formula	space group	functional	modulus of elasticity in shear [GPa]	Young's modulus [GPa]
orthorhombic PbZrO3	-	r2SCAN	69	176
Ba3GaN3 (barium gallium nitride)	P63/m	r2SCAN	22	57
Ti3Ni	Pm-3n	r2SCAN	39	108
Zn3BePoTe3	R3m	r²SCAN+rVV10	26	67
intermetallic Ca2HfRh4Al	I4/mmm	r2SCAN	46	123
AlTa3N4 (aluminum tantalum nitride)	P63/mmc	r2SCAN	253	608
TaPtAl	P63/mmc	r2SCAN	63	172
Zr12Si8SeS3	Pmm2	r2SCAN	77	193
MgFe5O9 (magnesium iron oxide)	P-1	r²SCAN+U	81	213
IrTe2	P-3m1	PBEsol	29	76
ZnGa2GeAs4	I-4	r²SCAN+rVV10	46	114
Ba3SnS5 (barium tin sulfide)	P4/ncc	r2SCAN	20	49
Co2ZnB2 (cobalt zinc boride)	Cmmm	r2SCAN	105	260
CoAl3	C2/m	r2SCAN	92	223
PrRhS3 (praseodymium rhodium sulfide)	Pnma	r2SCAN	48	126
PbSnGe2Se4	Pm	r2SCAN	15	37